- otherwise clean InP(111)A (2×2), reaction CH3* + H* → CH4(g) (recombinative desorption) at two bonded surface atoms (In-CH3 and P-H), 1.80 nm² cell: transition-state theory on RPBE//r²SCAN+rVV10 (remark: r2SCAN+rVV10 missed its lab check on barriers; a higher saddle may lie on the way) log10 of the rate constant of crossing the barrier in s⁻¹ (400 °C) 0.7, log10 of the rate constant of crossing the barrier in s⁻¹ (550 °C) 3.0, log10 of the rate constant of crossing the barrier in s⁻¹ (700 °C) 4.6
- α-cristobalite SiO2(101) with a single-silanol density of 4.9 nm⁻², reaction O-SiH2Me* + NH3 → O-SiHMe(NH2)* + H2 (co-reactant's ligand exchange; following O-H* + SiH3Me → O-SiH2Me* + H2; the grafted Si is bonded to one O of the surface), 1.63 nm² cell: transition-state theory on RPBE//r²SCAN+rVV10 (remark: r2SCAN+rVV10 missed its lab check on barriers; a higher saddle may lie on the way) log10 of the rate constant of crossing the barrier in s⁻¹ (from the adsorbed state, 300 °C) -1.6, log10 of the rate constant of crossing the barrier in s⁻¹ (from the adsorbed state, 400 °C) 0.1
- Si(100)-(2×1):OH,H (1 OH + 1 H per dimer, all OH on one side of the row), reaction O-H* + O-SiH2(NEt2)* → (O)2SiH2* + HNEt2 (later ligand exchange; following O-H* + SiH2(NEt2)2 → O-SiH2(NEt2)* + HNEt2; the grafted Si is bonded to one O of the surface), 1.18 nm² cell: transition-state theory on rev-vdW-DF2//r²SCAN+rVV10 (remark: r2SCAN+rVV10 missed its lab check on barriers; may be largely strain) log10 of the rate constant of crossing the barrier in s⁻¹ (100 °C) 1.9, log10 of the rate constant of crossing the barrier in s⁻¹ (200 °C) 4.1, log10 of the rate constant of crossing the barrier in s⁻¹ (300 °C) 5.6, log10 of the rate constant of crossing the barrier in s⁻¹ (400 °C) 6.6
- CaF2(111), ligand transfer F* + HCl → Cl* + HF, which hands Cl to a top Ca atom (originally bonded to 7 F), 1.52 nm² cell: transition-state theory on HSE06-D3(BJ)//r²SCAN+rVV10 (remark: r2SCAN+rVV10 missed its lab check on barriers; a higher saddle may lie on the way; the products lie above the transition state) log10 of the rate constant of crossing the barrier in s⁻¹ (from the adsorbed state, 150 °C) 10.9, log10 of the rate constant of crossing the barrier in s⁻¹ (from the adsorbed state, 250 °C) 11.2, log10 of the rate constant of crossing the barrier in s⁻¹ (from the adsorbed state, 350 °C) 11.4
- monoclinic ZrO2(-111) hydroxylated to 4.5 bridging OH/nm², reaction O-H* + Zr(MeCp)2Me(OMe) → O-Zr(MeCp)2Me* + MeOH (first ligand exchange), 1.33 nm² cell: transition-state theory on r²SCAN+rVV10 (remark: this method missed its lab check on barriers; a higher saddle may lie on the way; the products lie above the transition state) log10 of the rate constant of crossing the barrier in s⁻¹ (from the adsorbed state, 100 °C) 5.4, log10 of the rate constant of crossing the barrier in s⁻¹ (from the adsorbed state, 200 °C) 7.1, log10 of the rate constant of crossing the barrier in s⁻¹ (from the adsorbed state, 300 °C) 8.2, log10 of the rate constant of crossing the barrier in s⁻¹ (from the adsorbed state, 400 °C) 9.0
- otherwise unpassivated Ge(001)-(2×1), reaction Al(CH3)2* → AlCH3* + CH3* (decomposition of an adsorbed fragment; the group's CH3 moves to a surface Ge atom that is three or more bonds from its site, and its Al atom bonds to a surface Ge atom that is two bonds from its site) at the two atoms of one dimer (Ge-Al(CH3)2 and Ge-CH3), 2.56 nm² cell: transition-state theory on r²SCAN+rVV10 (remark: this method missed its lab check on barriers; a state with two lone dangling bonds may have a lower, spin-polarized form) log10 of the rate constant of crossing the barrier in s⁻¹ (300 °C) 7.2, log10 of the rate constant of crossing the barrier in s⁻¹ (400 °C) 7.9, log10 of the rate constant of crossing the barrier in s⁻¹ (500 °C) 8.4
- GaF3(01-12) at its fivefold site, ligand transfer F* + Hhfac → hfac* + HF, which hands hfac to a top Ga atom (originally bonded to 5 F), 2.01 nm² cell: transition-state theory on rev-vdW-DF2//r²SCAN+rVV10 (remark: r2SCAN+rVV10 missed its lab check on barriers; a lower path may exist) log10 of the rate constant of crossing the barrier in s⁻¹ (from the adsorbed state, 150 °C) -6.3, log10 of the rate constant of crossing the barrier in s⁻¹ (from the adsorbed state, 250 °C) -2.6, log10 of the rate constant of crossing the barrier in s⁻¹ (from the adsorbed state, 350 °C) -0.1
- chlorine-passivated Si0.5Ge0.5(100)-2×1 surface with a single Cl bonded to every dimer atom, etch step (*Si)GeCl3 + *Si-Cl → *Si-*Si + GeCl4(g), where the two that stay were already bonded before the step (GeCl4 leaving, with a neighbour's Cl; once the site has reacted with 2 HCl), at the Ge that starts bonded to Cl at 2.15, Cl at 2.15, Cl at 2.15 and Si at 2.43 Å, whose 2.43 Å bond breaks, 1.22 nm² cell: transition-state theory on HSE06-D3(BJ)//r²SCAN+rVV10 with a ωB97M-V cluster correction (remark: r2SCAN+rVV10 missed its lab check on barriers; includes the strain of a crowded layer; one random arrangement of the alloy) log10 of the rate constant of crossing the barrier in s⁻¹ (25 °C) -22.3, log10 of the rate constant of crossing the barrier in s⁻¹ (250 °C) -6.7, log10 of the rate constant of crossing the barrier in s⁻¹ (600 °C) 1.7
- β-ZrF4 (100) surface, ligand transfer F* + In(CH3)3 → CH3* + InF(CH3)2, which hands CH3 to a top Zr atom (originally bonded to 6 F), 1.54 nm² cell: transition-state theory on r²SCAN+rVV10 (remark: this method missed its lab check on barriers; a lower path may exist; the products lie above the transition state) log10 of the rate constant of crossing the barrier in s⁻¹ (from the adsorbed state, 150 °C) 9.1, log10 of the rate constant of crossing the barrier in s⁻¹ (from the adsorbed state, 250 °C) 9.6, log10 of the rate constant of crossing the barrier in s⁻¹ (from the adsorbed state, 350 °C) 10.0
- amorphous Al2O3 slab carrying 7.2 F atoms per nm² of surface, etch step *AlF + *O + HF(g) + H2O(g) → *AlF-F + *O-H + H2O(g) (HF splitting its H-F bond over AlF and O, with H2O as the proton's relay), at a site with one Al that starts bonded to F at 1.78, O at 1.80, O at 1.88, O at 1.88 and O at 1.88 Å, 1.11 nm² cell: transition-state theory on r²SCAN+rVV10 (remark: not checked against measurements; a barrierless path may exist; a higher saddle may lie on the way; a lower path may exist; a surface atom is also pulled from its site; one patch of a glass that a learned potential made; one site of one small amorphous model; the products lie above the transition state; the saddle covers only a later part of the step; the surface is metastable, as it has a lower form) log10 of the rate constant of crossing the barrier in s⁻¹ (from the start of the path, 25 °C) 7.2, log10 of the rate constant of crossing the barrier in s⁻¹ (from the start of the path, 250 °C) 9.9, log10 of the rate constant of crossing the barrier in s⁻¹ (from the start of the path, 600 °C) 11.5
- β-Si3N4(0001) with 6.0 × 10¹⁴ NH2/cm² and 6.0 × 10¹⁴ NH/cm², etch step (*N)2(*NH)GeF + HF(g) + H2O(g) → (*N)2GeF2···*NH2 + H2O(g) (HF adding across the Ge-N back bond (to *NH), with H2O as the proton's relay; Ge in place of the reacting Si atom), 1.50 nm² cell: transition-state theory on HSE06-D3(BJ)//r²SCAN+rVV10 with a CCSD(T) cluster correction (remark: r2SCAN+rVV10 missed its lab check on barriers; a proton is already shared or passed in the adsorbed state) log10 of the rate constant of crossing the barrier in s⁻¹ (from the adsorbed state, 25 °C) -8.0, log10 of the rate constant of crossing the barrier in s⁻¹ (from the adsorbed state, 250 °C) 0.5, log10 of the rate constant of crossing the barrier in s⁻¹ (from the adsorbed state, 600 °C) 5.0
- fluorinated wurtzite ZnO(10-10), with 11.9 F per nm², ligand transfer F* + CH3COCl → Cl* + CH3COF, which hands Cl to a top Zn atom (originally bonded to 4 F and 1 O), 1.34 nm² cell: transition-state theory on rev-vdW-DF2//r²SCAN+rVV10 (remark: r2SCAN+rVV10 missed its lab check on barriers; a higher saddle may lie on the way; other bonds change too; the barrier may be largely the molecule's release from another site; the surface is metastable, as it has a lower form) log10 of the rate constant of crossing the barrier in s⁻¹ (from the adsorbed state, 150 °C) 6.7, log10 of the rate constant of crossing the barrier in s⁻¹ (from the adsorbed state, 250 °C) 7.8, log10 of the rate constant of crossing the barrier in s⁻¹ (from the adsorbed state, 350 °C) 8.5
- Ge(110) surface with its remaining dangling bonds terminated by H, reaction I* + H* → HI(g) (recombinative desorption) at two bonded surface atoms (Ge-I and Sn-H), 1.36 nm² cell: transition-state theory on r²SCAN+rVV10 (remark: this method missed its lab check on barriers; the products lie above the transition state) log10 of the rate constant of crossing the barrier in s⁻¹ (300 °C) -0.7, log10 of the rate constant of crossing the barrier in s⁻¹ (400 °C) 1.3, log10 of the rate constant of crossing the barrier in s⁻¹ (500 °C) 2.9
- SnF4(001), ligand transfer F* + AlCl2(CH3) → Cl* + AlFCl(CH3), which hands Cl to a top Sn atom (originally bonded to 6 F), 1.65 nm² cell: transition-state theory on ωB97M-V//r²SCAN+rVV10 (remark: r2SCAN+rVV10 missed its lab check on barriers; a higher saddle may lie on the way; the products lie above the transition state) log10 of the rate constant of crossing the barrier in s⁻¹ (from the adsorbed state, 150 °C) 9.4, log10 of the rate constant of crossing the barrier in s⁻¹ (from the adsorbed state, 250 °C) 10.0, log10 of the rate constant of crossing the barrier in s⁻¹ (from the adsorbed state, 350 °C) 10.4
- amorphous AlOF, ligand transfer F* + B(CH3)3 → CH3* + BF(CH3)2, which hands CH3 to a top Al atom (originally bonded to 4 F and 2 O), 1.39 nm² cell: transition-state theory on HSE06-D3(BJ)//r²SCAN+rVV10 (remark: r2SCAN+rVV10 missed its lab check on barriers; one site of one small amorphous model; the starting site has a lower form) log10 of the rate constant of crossing the barrier in s⁻¹ (from the adsorbed state, 150 °C) -5.5, log10 of the rate constant of crossing the barrier in s⁻¹ (from the adsorbed state, 250 °C) -2.2, log10 of the rate constant of crossing the barrier in s⁻¹ (from the adsorbed state, 350 °C) 0.1
- otherwise clean GaN(11-20), reaction N2H4(g) + C2H5* → N2H3* + C2H6(g) (exchange with a surface group; the molecule's H atom bonds to the surface group's C atom, and the rest of the molecule stays on the surface) at a surface Ga atom, a neighbouring N bears H, 1.14 nm² cell: transition-state theory on HSE06-D3(BJ)//r²SCAN+rVV10 (remark: not checked against measurements) log10 of the rate constant of crossing the barrier in s⁻¹ (from the adsorbed state, 700 °C) 4.8, log10 of the rate constant of crossing the barrier in s⁻¹ (from the adsorbed state, 900 °C) 6.3, log10 of the rate constant of crossing the barrier in s⁻¹ (from the adsorbed state, 1100 °C) 7.3
- clean Ge(001)-(2×1), reaction Pb (adatom) + Ge (top layer) → Pb (top layer) + Ge (adatom) (an adatom's exchange into the top layer), 2.56 nm² cell: transition-state theory on RPBE//r²SCAN+rVV10 (remark: not checked against measurements) log10 of the rate constant of crossing the barrier in s⁻¹ (300 °C) 1.6, log10 of the rate constant of crossing the barrier in s⁻¹ (400 °C) 3.2, log10 of the rate constant of crossing the barrier in s⁻¹ (500 °C) 4.4
- H-terminated InN(000-1) apart from the reaction site, reaction C2H5* + H* → C2H6(g) (recombinative desorption) at two neighbouring top atoms (N-C2H5 and N-H), H on three top atoms in four, 1.30 nm² cell: transition-state theory on r²SCAN+rVV10 (remark: this method missed its lab check on barriers; a spin crossing wasn't calculated; its electronic state is in doubt) log10 of the rate constant of crossing the barrier in s⁻¹ (400 °C) -11.2, log10 of the rate constant of crossing the barrier in s⁻¹ (550 °C) -6.3, log10 of the rate constant of crossing the barrier in s⁻¹ (700 °C) -2.9
- GaAs (110) surface, otherwise clean, reaction PHC(CH3)3* → PH* + H* + CH2C(CH3)2(g) (β-hydride elimination; the group's β H atom goes to a surface As atom that is three or more bonds from its site) at two bonded surface atoms (Ga-PHC(CH3)3 and As-H), 1.35 nm² cell: transition-state theory on rev-vdW-DF2//r²SCAN+rVV10 (remark: not checked against measurements; a higher saddle may lie on the way; this method's largest rise lies between other states) log10 of the rate constant of crossing the barrier in s⁻¹ (400 °C) -1.6, log10 of the rate constant of crossing the barrier in s⁻¹ (550 °C) 1.2, log10 of the rate constant of crossing the barrier in s⁻¹ (700 °C) 3.2
- bare TiO2(110) (rutile), reaction ZnEt2 → ZnEt* + Et* (dissociative adsorption), 1.15 nm² cell: transition-state theory on HSE06-D3(BJ)//r²SCAN+rVV10 (remark: r2SCAN+rVV10 missed its lab check on barriers; sensitive to the slab's thickness) log10 of the rate constant of crossing the barrier in s⁻¹ (from the adsorbed state, 100 °C) 9.4, log10 of the rate constant of crossing the barrier in s⁻¹ (from the adsorbed state, 200 °C) 10.0, log10 of the rate constant of crossing the barrier in s⁻¹ (from the adsorbed state, 300 °C) 10.5, log10 of the rate constant of crossing the barrier in s⁻¹ (from the adsorbed state, 400 °C) 10.8
- hydroxylated rutile SnO2(110), with 4.7 terminal OH and 4.7 bridging OH per nm², reaction OH* + phenol → OPh* + H2O (surface group's replacement), 1.29 nm² cell: transition-state theory on HSE06-D3(BJ)//r²SCAN+rVV10 (remark: not checked against measurements; sensitive to the slab's thickness) log10 of the rate constant of crossing the barrier in s⁻¹ (from the adsorbed state, 100 °C) -3.7, log10 of the rate constant of crossing the barrier in s⁻¹ (from the adsorbed state, 200 °C) -0.2, log10 of the rate constant of crossing the barrier in s⁻¹ (from the adsorbed state, 300 °C) 2.1, log10 of the rate constant of crossing the barrier in s⁻¹ (from the adsorbed state, 400 °C) 3.7
- clean Si0.75Ge0.25(001)-(2×1) surface, pseudomorphically strained to Si (−1.0% strain), reaction Te (adatom) + Si (top layer) → Te (top layer) + Si (adatom) (an adatom's exchange into the top layer), 2.36 nm² cell: transition-state theory on HSE06-D3(BJ)//r²SCAN+rVV10 (remark: not checked against measurements; a bare dimer is flat rather than buckled in some state; one random arrangement of the alloy; this method's largest rise lies between other states) log10 of the rate constant of crossing the barrier in s⁻¹ (from an intermediate, 400 °C) -0.8, log10 of the rate constant of crossing the barrier in s⁻¹ (from an intermediate, 600 °C) 2.4, log10 of the rate constant of crossing the barrier in s⁻¹ (from an intermediate, 800 °C) 4.4, log10 of the rate constant of crossing the barrier in s⁻¹ (from an intermediate, 1000 °C) 5.7
- amorphous Ta2O5 with 4.7 OH/nm², reaction O-H* + O-TiCl3* → (O)2TiCl2* + HCl (later ligand exchange; following O-H* + TiCl4 → O-TiCl3* + HCl; the grafted Ti is bonded to two O and one OH of the surface), 1.27 nm² cell: transition-state theory on RPBE//r²SCAN+rVV10 (remark: r2SCAN+rVV10 missed its lab check on barriers; may be largely strain; one patch of a glass that a learned potential made) log10 of the rate constant of crossing the barrier in s⁻¹ (100 °C) 7.5, log10 of the rate constant of crossing the barrier in s⁻¹ (200 °C) 8.5, log10 of the rate constant of crossing the barrier in s⁻¹ (300 °C) 9.2, log10 of the rate constant of crossing the barrier in s⁻¹ (400 °C) 9.7
- clean (110) surface of GaP, reaction Be (adatom) + Ga (top layer) → Be (top layer) + Ga (adatom) (an adatom's exchange into the top layer), 1.25 nm² cell: transition-state theory on HSE06-D3(BJ)//r²SCAN+rVV10 (remark: not checked against measurements) log10 of the rate constant of crossing the barrier in s⁻¹ (400 °C) 9.6, log10 of the rate constant of crossing the barrier in s⁻¹ (550 °C) 10.2, log10 of the rate constant of crossing the barrier in s⁻¹ (700 °C) 10.6
- otherwise clean Si(001)-2×1, with one P atom in the nearest like top site that isn't bonded to the site, reaction SiH2Cl* → SiH2* + Cl* (decomposition of an adsorbed fragment; the group's Cl moves to a surface Si atom that is three or more bonds from its site, and its Si atom bonds to a surface Si atom that is two bonds from its site) at the two atoms of one dimer (Si-SiH2Cl and Si-Cl), 2.36 nm² cell: transition-state theory on rev-vdW-DF2//r²SCAN+rVV10 (remark: r2SCAN+rVV10 missed its lab check on barriers; a state with two lone dangling bonds may have a lower, spin-polarized form; may be too high, as neighbouring dimers tilt alike at a saddle; the reference surface relaxed to a lower form) log10 of the rate constant of crossing the barrier in s⁻¹ (400 °C) 7.4, log10 of the rate constant of crossing the barrier in s⁻¹ (600 °C) 8.4, log10 of the rate constant of crossing the barrier in s⁻¹ (800 °C) 9.0, log10 of the rate constant of crossing the barrier in s⁻¹ (1000 °C) 9.5